Simulation summary

N-for-O substitution in amorphous In-Zn oxide with 1 In to every 3 Zn, O site originally coordinated by three Zn at 1.96, 1.96 and 1.99 Å and one In at 2.18 Å / hybrid DFT (HSE06) (remark: a learned potential made the glass; not checked against measurements, and a related check on crystals missed; one site in one model; may include the glass's own relaxation) / E(+/-) - E_VBM 1.30 eV
interstitial O2 in a-InGaZnO with In:Ga:Zn = 2:1:1, at a site beside a void where it rests at charge 0 as a triplet O2 molecule, with O bonded to In at 2.61 Å, and O bonded to Zn at 2.30 Å, Fermi level at the conduction band minimum, against O2 gas / DFT (r2SCAN) (remark: a learned potential made the glass; not checked against measurements, and a related check on crystals missed; without dispersion; one site in one model; includes a lasting rearrangement of the glass) / formation energy in charge state -1 0.39 eV / formation energy in charge state -2 -0.15 eV
bare Mo(110), Cl atom (in Cl2Ti; bonded to Ti, and to Mo of the surface) of the adsorbed product of the step TiCl3* → TiCl2* + Cl* (earlier: TiCl4 dissociates at its bond to Cl), coverage 0.89 per nm² / r²SCAN+rVV10 (remark: the product may have lower forms) / chlorine–titanium bond length 2.32 Å / bond length between adsorbate Cl and surface Mo 2.60 Å / height h above the top non-H atom of the adsorbate-free slab 2.7 Å
gas-phase dissociative ionization e⁻ + CF2=CFCH=CH2 → CH2CHCCF2 + F⁺ + 2 e⁻, parent molecule: 1,1,2-trifluoro-1,3-butadiene / ωB97M-V//ωB97X-D3(BJ) / reaction threshold energy from thermochemistry at 0 K 22.27 eV
a free-standing (001) film of 2 cation layers cut from tetragonal (P42/nmc) HfO2, indexed on a 3.6 × 3.6 × 5.2 Å cell, in-plane lattice relaxed, with areas as cut, bare, held to its symmetry / r²SCAN+rVV10 (remark: not checked against measurements; keeps its phase only while its symmetry is held) / surface energy σ (mean of both faces) 1.02 J m⁻² / relative energy ΔE referenced to monoclinic P21/c bulk 933.5 meV per cation / absolute difference in E_vac between the top and bottom surfaces 0.00 eV
silicon (100) surface, 2×1 dimer reconstruction, with one hydrogen atom on each dimer atom, reaction [C4H9O3P]H* + Ru(EtCp)2 → [C4H9O3P]Ru(EtCp)* + EtCpH (Ru(EtCp)2 = bis(ethylcyclopentadienyl)ruthenium) at a full inhibitor layer of butylphosphonic acid (bound by BuPO3H2 + H* → PC4H10O3* + H2; 5.1 per nm²), 10 Pa gas pressure, 1.18 nm² cell / transition-state theory on rev-vdW-DF2//r²SCAN+rVV10 (remark: not checked against measurements; from a constrained structure, not a true saddle; the final products' energy is unknown; with estimated vibrations) / log₁₀ of the net reaction rate per surface site (s⁻¹) at 150 °C, side reactions ignored -78.8 / log₁₀ of the net reaction rate per surface site (s⁻¹) at 250 °C, side reactions ignored -64.4 / log₁₀ of the net reaction rate per surface site (s⁻¹) at 350 °C, side reactions ignored -54.6
single Al adatom on the Cu(111) surface / r²SCAN+rVV10 (remark: this method missed its lab check on barriers) / surface migration energy by the hopping mechanism, easiest direction 0.049 eV
third intermediate in the aqueous cleavage of the Si-O bond of Si(OH)2F-OSiH3 (a cluster model of SiO2) by NH3, 3 further explicit waters, etchant at 1 mol/L, associative path; at this point: adduct / ωB97M-V/SMD//B3LYP-D4 / Si-O Wiberg bond order (bond to the leaving group) 0.35 / net atomic charge of the silicon centre from intrinsic atomic orbitals 1.86 e / IAO partial charge of the leaving oxygen atom -0.83 e / Wiberg bond order of the new Si–N bond 0.43
WSi2 (C11b), (103)[010] symmetric tilt GB, Cl on Si site, areal solute density 1/1.00 nm⁻² / DFT (r2SCAN) (remark: not checked against measurements) / minimum segregation energy over all sites, relative to a substitutional site in bulk WSi2 (negative if bound) -1.64 eV
hydroxylated α-Al2O3(0001) slab carrying 15.3 bridging OH groups per square nanometer of surface, C atom (in C3H8AlO2; bonded to 3 H and C; one of 2 alike) of the adsorbed product of the step O-AlMe(OiPr)* + H2O → O-Al(OH)(OiPr)* + CH4 (earlier: AlMe2(OiPr) monomer binds at O-H and loses Me as CH4), adsorbed at a surface density of 0.73 × 10¹⁴ per cm² / PBEsol ΔSCF on r²SCAN+rVV10 geometries (remark: its lab check passed, but had no case like this; the product may have lower forms) / C 1s XPS binding energy referred to the vacuum level of the surface before adsorption and calibrated to a single measured peak 289.02 eV
initially bare TiN(100), then modified (N replaced by 2 O: 8.4 per nm²), recoil ejection of O from the surface, kick along the outward normal to the O atom, which has 2 O-Ti bonds to the surface and is outermost, 0.71 nm² cell at 0 K, one trajectory after a recoil of 11.01 eV / r²SCAN molecular dynamics / normal component of the O kinetic energy after 57.23 fs 1.06 eV
the aqueous oxidation of the Ge-Si bond of GeH2(SiH3)-SiH3 (a cluster model of SiGe) by H2O2 with H3O⁺, 3 further explicit waters, etchant at 1 mol/L, its parts already together, one-step oxidation / LC-ωPBE-D3(BJ)/SMD//B3LYP-D4 (remark: this method missed its lab check) / Gibbs free energy of the reactant complex relative to the separated reactants at 25 °C 20.8 kJ/mol / Gibbs energy of the transition state relative to the separated reactants (Ge-O forms, Si-O forms, Ge-Si breaks, O-O breaks and 2 H transfers, 25 °C) 166.1 kJ/mol / Gibbs free energy of the product complex relative to the separated reactants at 25 °C -403.6 kJ/mol